N12 gives orthorhombic LaMn2SiN(100) (space group Cmcm) (d_slab = 3.8 Å) (remark: not the ground state; doubtful: it includes the strain energy of another functional's geometry) a surface energy of 1.96 J/m2.
BLYP gives orthorhombic intermetallic Fe3Pt4Ni (space group Pmma) a density of states within about 0.4 eV of the Fermi level of 0.845 states/eV per atom, a spin polarisation near the Fermi level of -46.66 % and a largest spin moment on one atom of 3.008 μB.